When monoclinic Zn₂Y₄Ge₂AsN₇ in No. 8 (short dopant–dopant distance) is calculated with DFT-HSE06, the lattice constant a is 10.94 Å, the b is 14.23 Å, the cell parameter along the c axis is 8.644 Å and the shortest As–As distance is 3.459 Å.
We ran MS-PBEl on K3ReH6 in Fm-3m and found that its maximum local spin moment is 1.815 μ_B.
We ran DFT-PBEsol on a Ni-on-Co substitution in rhombohedral CuCo₃S₈ in No. 148 (1 out of 6) and found that its N(E) within ~0.4 eV of E_F is 0.560 states/eV per atom, its spin polarization ratio near the Fermi energy is -5.03 % and its maximum local spin moment is 0.463 μ_B.
We ran DFT-r2SCAN on a neutral S vacancy (site 2 of 3) in orthorhombic MoTaS₃Te in No. 44 (periodic cell with 24 atoms) (remark: doubtful: the cells may differ in a second way, such as a distortion that only some of them made, so their differences needn't come from the stated change) and found that its N(E) within ~0.4 eV of E_F is 0.384 states/eV per atom.